Computed values

r2SCAN+rVV10 run on AgAlSeS (space group No. 9), (010) surface finished: ionization potential = 6.07 eV
DFT-r2SCAN run on CsLuCdTe3 (space group No. 63), (010) surface finished: ionization potential = 2.73 eV
r2SCAN+U run on spinel MnFe2O4, (100) surface finished: ionization potential = 5.17 eV
DFT-r2SCAN run on Dy3Sb5O12 (space group No. 217), (100) surface (remark: 4f levels left out) finished: ionization potential = 5.04 eV